r2SCAN+D3(BJ) predicts that Ti$_{2}$Br$_{4}$ICl (Pm) (remark: doubtful: the cell and its end members may not have kept one structure) has an energy of mixing from TiBr2I and TiBr2Cl in the Ama2 structure of -8.839 meV/atom.